First-principles data

AsSe₄V in P6̄m2, No. 187 | optB88-vdW (remark: doubtful) | density of states at the Fermi energy: 0.273 states/eV per atom
Pb2BiPO6 in P4/mmm | PBEsol | density of states at the Fermi energy: 0.158 states/eV per atom